First-principles data

Within r2SCAN, CuPt-ordered Ga2AsP is found to have a density of 4.745 g/cm³, a mean distance to the nearest neighbour of 2.384 Å, a lattice constant a of 3.930 Å, a lattice constant c of 19.26 Å and a mean distance from the P site to its 4 nearest neighbours of 2.384 Å.
trigonal Hf2ZrS2Se4 (space group No. 156) was studied in rSCAN (remark: doubtful: it includes the strain energy of another functional's geometry), where its energy of formation equals -1.65 eV/atom.
Within r2SCAN, HgCd3S3Se (space group R3m) (on the lattice of HgZn3S3Se) is found to have a lowest optical phonon at the zone centre (negative if imaginary) of -33.93 cm⁻¹.
Within PBEsol, rhombohedral Cd6MgS7 (space group No. 160) is found to have an elastic Debye temperature of 229.5 K.